Computed values

Within r2SCAN+rVV10, the P6₃/mmc MnTe(112̄0)/P4̄m2 HgCdTe₂(100) [zincblende (110)] interface is found to have an ideal work of separation (W_sep) of 0.26 J m⁻², a shortest film–substrate distance of 2.90 Å and an interface dipole of 0.27 eV. the P6₄22 TaSi₂(0001)/P2₁2₁2₁ BaGeO₃(001) interface was studied in r2SCAN+rVV10 (remark: this method failed a lab check: work of separation), where its ideal work of separation (W_sep) equals 0.89 J m⁻². the interface between Ta(110) and tetragonal zirconia-structured HfO₂(001) was studied in r2SCAN+rVV10 (remark: this method failed a lab check: a work of adhesion's change between two substrates), where its separation work equals 2.42 J m⁻², its work of adhesion (lesser of the work of separation and twice the metal surface energy) equals 2.42 J m⁻² and its contact angle equals 99 degrees. Pd(111) on InTaO4(010) (wolframite structure) was studied in r2SCAN+rVV10 (remark: this method failed a lab check: a work of adhesion's change between two substrates), where its separation work equals 1.35 J m⁻², its work of adhesion (lesser of the work of separation and twice the metal surface energy) equals 1.35 J m⁻² and its contact angle equals 107 degrees. Within r2SCAN+rVV10, Fm-3m ScSb(100) on P4/nmm LaCuOSe(102) (remark: this method failed a lab check: work of separation) is found to have an ideal work of separation (W_sep) of 1.22 J m⁻². Within r2SCAN+rVV10, R-3m RbHoO2(0001) on Fm-3m K2PtCl6(111) is found to have an ideal work of separation (W_sep) of 0.47 J m⁻², a shortest film–substrate distance of 3.39 Å and an interface dipole of -3.59 eV. the I4/mcm BaTe₂(101)/I4̄ ZnAl₂Se₄(100) interface was studied in r2SCAN+rVV10, where its ideal work of separation (W_sep) equals 0.63 J m⁻², its shortest film–substrate distance equals 2.59 Å and its interface dipole equals -1.30 eV. C2/m As2Te3(001) on Fm-3m ZrO2(111) was studied in r2SCAN+rVV10, where its ideal work of separation (W_sep) equals 0.35 J m⁻², its shortest film–substrate distance equals 1.83 Å and its interface dipole equals 0.21 eV. Within r2SCAN+rVV10, the interface between Pt₃Sn(111) and AlF₃(011̄2) (remark: this method failed a lab check: a work of adhesion's change between two substrates) is found to have a separation work of 0.36 J m⁻², a work of adhesion (lesser of the work of separation and twice the metal surface energy) of 0.36 J m⁻² and a contact angle of 142 degrees. Within r2SCAN+rVV10, F-43m CuI(110) on F-43m GaSb(110) is found to have an ideal work of adhesion of 0.81 J m⁻², a shortest cross-interface distance d_min of 2.49 Å and an interface dipole of 0.02 eV. Within r2SCAN+rVV10, the P4/mmm TiAl(001)/Cmce Ba₂PdF₆(100) interface (remark: this method failed a lab check: work of separation) is found to have an ideal work of separation (W_sep) of 1.58 J m⁻². the interface between Ir(111) and GaN(101̄0) was studied in r2SCAN+rVV10 (remark: this method failed its lab check), where its separation work equals 2.32 J m⁻², its work of adhesion (lesser of the work of separation and twice the metal surface energy) equals 2.32 J m⁻² and its contact angle equals 102 degrees. Within r2SCAN+rVV10, the P6₃/mmc PtSb(101̄0)/Fm3̄m Li₂O(111) interface (remark: this method failed a lab check: work of separation) is found to have an ideal work of separation (W_sep) of 0.42 J m⁻². CoAl(110) on LaAlO3(10−10) (rhombohedral perovskite structure) was studied in r2SCAN+rVV10 (remark: this method failed a lab check: a work of adhesion's change between two substrates), where its separation work equals 1.02 J m⁻², its work of adhesion (lesser of the work of separation and twice the metal surface energy) equals 1.02 J m⁻² and its contact angle equals 128 degrees. the Pm3̄m NiAl(110)/I4̄2d CuGaTe₂(110) interface was studied in r2SCAN+rVV10 (remark: this method failed a lab check: work of separation), where its ideal work of separation (W_sep) equals 1.18 J m⁻². Pnma SrHfO3(010) on P4/nmm PbBrF(001) was studied in r2SCAN+rVV10, where its ideal work of separation (W_sep) equals 0.52 J m⁻², its shortest film–substrate distance equals 2.96 Å and its interface dipole equals 0.68 eV.